Within derived from perturbation theory for the dielectric response (r²SCAN), NaNbBr3Cl5 in P1 is found to have a partial birefringence ng − nm of 0.447. Within derived from perturbation theory for the dielectric response (r²SCAN), AuSCl in P21/c is found to have a partial birefringence ng − nm of 0.258. IrI2Cl in C2/m was studied in derived from perturbation theory for the dielectric response (r²SCAN), where its partial birefringence ng − nm equals 0.239. Within derived from perturbation theory for the dielectric response (r²SCAN), ScSeCl in Pmmn is found to have a partial birefringence ng − nm of 0.211. GaTeCl in Pnnm was studied in derived from perturbation theory for the dielectric response (r²SCAN), where its partial birefringence ng − nm equals 0.211. Within derived from perturbation theory for the dielectric response (r²SCAN), RhTeCl in C2/m is found to have a partial birefringence ng − nm of 0.196. NbSe2I2 in C2/m was studied in derived from perturbation theory for the dielectric response (r²SCAN), where its partial birefringence ng − nm equals 0.085.